crystal; space group; method; result
KWO(P2O7); P21/c, No. 14; r2SCAN+U; "n(O 2p) per atom summed over filled states 5.0; band center ε_2p − E_VBM of occupied O states -4.48 eV"
V2IrAl; F-43m; r²SCAN; "n(V 3d) per atom summed over filled states 3.9; vanadium 3d band centre (filled states only, Fermi level at zero) -2.09 eV; n(Ir 5d) per atom summed over filled states 8.0; iridium 5d band centre (filled states only, Fermi level at zero) -3.95 eV; n(Al 3p) per atom summed over filled states 2.5; aluminum 3p band centre (filled states only, Fermi level at zero) -3.82 eV"
Sr8BiSb5; I-4; r2SCAN+rVV10; "n(Bi 6s) per atom summed over filled states 1.8; bismuth 6s band centre (filled states only, Fermi level at zero) -9.74 eV; n(Bi 6p) per atom summed over filled states 4.7; bismuth 6p band centre (filled states only, Fermi level at zero) -1.00 eV; n(Sb 5s) per atom summed over filled states 1.8; antimony 5s band centre (filled states only, Fermi level at zero) -7.96 eV"
InAlSn; F-43m; r²SCAN; "n(In 5s) per atom summed over filled states 1.3; indium 5s band centre (filled states only, Fermi level at zero) -4.87 eV; n(In 5p) per atom summed over filled states 1.7; indium 5p band centre (filled states only, Fermi level at zero) -4.01 eV; n(Al 3p) per atom summed over filled states 2.1; aluminum 3p band centre (filled states only, Fermi level at zero) -4.28 eV"
La2AuGe3; C2/m, No. 12; r²SCAN; "n(La 5d) per atom summed over filled states 2.2; lanthanum 5d band centre (filled states only, Fermi level at zero) -2.50 eV; n(La 4f) per atom summed over filled states 0.2; lanthanum 4f band centre (filled states only, Fermi level at zero) -2.07 eV; n(Au 5d) per atom summed over filled states 9.5; gold 5d band centre (filled states only, Fermi level at zero) -5.45 eV"
C12H12N2OS; P21; r2SCAN+rVV10; "n(N 2p) per atom summed over filled states 3.7; band center ε_2p − E_VBM of occupied N states -6.45 eV; n(S 3p) per atom summed over filled states 4.4; band center ε_3p − E_VBM of occupied S states -1.95 eV"
CoPd12In3; P4/mmm; r²SCAN; "n(In 5p) per atom summed over filled states 1.9; indium 5p band centre (filled states only, Fermi level at zero) -3.64 eV"
Ti3Ir2Si3; Cmcm, No. 63; r²SCAN; "n(Ti 3d) per atom summed over filled states 2.9; titanium 3d band centre (filled states only, Fermi level at zero) -1.91 eV; n(Ir 5d) per atom summed over filled states 8.1; iridium 5d band centre (filled states only, Fermi level at zero) -3.83 eV; n(Si 3p) per atom summed over filled states 3.0; silicon 3p band centre (filled states only, Fermi level at zero) -4.20 eV"
Gd2GaGe; Amm2, No. 38; r²SCAN; "n(Ga 4p) per atom summed over filled states 2.2; gallium 4p band centre (filled states only, Fermi level at zero) -2.20 eV; n(Ge 4s) per atom summed over filled states 1.3; germanium 4s band centre (filled states only, Fermi level at zero) -8.64 eV; n(Ge 4p) per atom summed over filled states 3.0; germanium 4p band centre (filled states only, Fermi level at zero) -2.50 eV"
CsGd2CuSe3S; Cmcm, No. 63; r2SCAN+rVV10; "n(Cs 5p) per atom summed over filled states 6.0; band center ε_5p − E_VBM of occupied Cs states -8.06 eV; n(Gd 5d) per atom summed over filled states 1.8; n(Gd 4f) per atom summed over filled states 7.1; band center ε_4f − E_VBM of occupied Gd states -5.04 eV; n(Cu 3d) per atom summed over filled states 9.7"
NiIrCuSn; F-43m, No. 216; r²SCAN; "n(Ni 3d) per atom summed over filled states 9.0; nickel 3d band centre (filled states only, Fermi level at zero) -1.76 eV; n(Ir 5d) per atom summed over filled states 8.3; iridium 5d band centre (filled states only, Fermi level at zero) -3.08 eV; n(Cu 3d) per atom summed over filled states 9.7; copper 3d band centre (filled states only, Fermi level at zero) -2.89 eV"
TiTa2Pt; Ama2, No. 40; r²SCAN; "n(Ti 3d) per atom summed over filled states 2.9; titanium 3d band centre (filled states only, Fermi level at zero) -1.76 eV; n(Ta 5d) per atom summed over filled states 4.1; tantalum 5d band centre (filled states only, Fermi level at zero) -2.38 eV; n(Pt 5d) per atom summed over filled states 8.7; platinum 5d band centre (filled states only, Fermi level at zero) -4.55 eV"
Ba6Zn5Ga; Cmmm, No. 65; r²SCAN; "n(Ba 5p) per atom summed over filled states 6.0; barium 5p band centre (filled states only, Fermi level at zero) -14.06 eV; n(Zn 3d) per atom summed over filled states 10; zinc 3d band centre (filled states only, Fermi level at zero) -7.23 eV; n(Ga 4s) per atom summed over filled states 1.7; gallium 4s band centre (filled states only, Fermi level at zero) -5.49 eV"
SrScAs; P4/nmm, No. 129; r2SCAN+rVV10; "n(Sc 3d) per atom summed over filled states 2.0; scandium 3d band centre (filled states only, Fermi level at zero) -1.77 eV; n(As 4s) per atom summed over filled states 1.7; arsenic 4s band centre (filled states only, Fermi level at zero) -11.07 eV; n(As 4p) per atom summed over filled states 4.4; arsenic 4p band centre (filled states only, Fermi level at zero) -3.04 eV"
Ba3Ce2ZrAs6; C2/m, No. 12; r2SCAN+rVV10; "n(Ba 5p) per atom summed over filled states 6.0; band center ε_5p − E_VBM of occupied Ba states -12.91 eV; n(Ce 5d) per atom summed over filled states 2.2; n(Ce 4f) per atom summed over filled states 1.0; band center ε_4f − E_VBM of occupied Ce states -0.56 eV; n(Zr 4d) per atom summed over filled states 2.7"
Hf2Ir3Pt3; Pmmm, No. 47; r²SCAN; "n(Hf 5d) per atom summed over filled states 3.0; hafnium 5d band centre (filled states only, Fermi level at zero) -3.73 eV; n(Ir 5d) per atom summed over filled states 8.0; iridium 5d band centre (filled states only, Fermi level at zero) -3.10 eV; n(Pt 5d) per atom summed over filled states 8.8; platinum 5d band centre (filled states only, Fermi level at zero) -4.10 eV"
LaUO2I2; P4mm, No. 99; r2SCAN+rVV10; "n(U 5f) per atom summed over filled states 3.2; band center ε_5f − E_VBM of occupied U states -0.49 eV; n(O 2p) per atom summed over filled states 4.7; band center ε_2p − E_VBM of occupied O states -5.65 eV; n(I 5p) per atom summed over filled states 5.3; band center ε_5p − E_VBM of occupied I states -4.36 eV"
FeCo2AuN; P4/mmm; r²SCAN; "n(Fe 3d) per atom summed over filled states 6.5; iron 3d band centre (filled states only, Fermi level at zero) -3.47 eV; n(Co 3d) per atom summed over filled states 7.7; cobalt 3d band centre (filled states only, Fermi level at zero) -2.51 eV; n(Au 5d) per atom summed over filled states 9.7; gold 5d band centre (filled states only, Fermi level at zero) -5.26 eV"
Sc2IrPt3Ge4; P-4m2; r²SCAN; "n(Sc 3d) per atom summed over filled states 1.8; scandium 3d band centre (filled states only, Fermi level at zero) -2.07 eV; n(Pt 5d) per atom summed over filled states 9.0; platinum 5d band centre (filled states only, Fermi level at zero) -4.23 eV; n(Ir 5d) per atom summed over filled states 8.1; iridium 5d band centre (filled states only, Fermi level at zero) -3.32 eV"
Na2CeInSe4; P2/m, No. 10; r2SCAN+rVV10; "n(Ce 5d) per atom summed over filled states 1.8; n(Ce 4f) per atom summed over filled states 1.2; cerium 4f band centre (filled states only, Fermi level at zero) -0.35 eV; n(In 5s) per atom summed over filled states 1.0; indium 5s band centre (filled states only, Fermi level at zero) -6.49 eV; n(In 5p) per atom summed over filled states 1.5"
Ni(SO4)2; R3, No. 146; r2SCAN+U; "n(Ni 3d) per atom summed over filled states 8.1; band center ε_3d − E_VBM of occupied Ni states -2.56 eV; n(S 3p) per atom summed over filled states 1.2; band center ε_3p − E_VBM of occupied S states -6.15 eV; n(O 2p) per atom summed over filled states 4.8; band center ε_2p − E_VBM of occupied O states -3.19 eV"
Ti10In3Sb3; P-62m; r²SCAN; "n(Ti 3d) per atom summed over filled states 3.0; titanium 3d band centre (filled states only, Fermi level at zero) -1.39 eV; n(In 5s) per atom summed over filled states 1.2; indium 5s band centre (filled states only, Fermi level at zero) -6.15 eV; n(In 5p) per atom summed over filled states 2.7; indium 5p band centre (filled states only, Fermi level at zero) -2.42 eV"
Ba3ThF10; Cmcm, No. 63; r²SCAN; "n(F 2p) per atom summed over filled states 5.7; band center ε_2p − E_VBM of occupied F states -1.20 eV"
tetragonal ZrF4; -; r²SCAN; "n(Zr 4d) per atom summed over filled states 1.4; band center ε_4d − E_VBM of occupied Zr states -3.52 eV; n(F 2p) per atom summed over filled states 5.5; band center ε_2p − E_VBM of occupied F states -2.12 eV"